Formula  Symmetry  Functional  Computed band gap [eV]
PtS2Cl8  P21/c  HSE06  2.97
RbTl₃(SeO₄)₂  P-3m1  HSE06  4.51